formula & space group & case & functional & remark & result \\
\hline
Ta$_{2}$NbWS$_{8}$ & P3m1 & substitutional phosphorus on the sulfur site (site 4 of 8), 1-in-32 replacement & PET-MAD-S 1.6 (machine-learned potential) & doubtful: it includes the strain energy of another functional's geometry & substitution energy E$_{sub}$ 1.99 eV \\
AgAlSe2 & R-3m & (11-20) surface, 5.6 Å film & hybrid DFT (HSE06) & - & E$_{vac}$ − E$_{CBM}$ 3.97 eV \\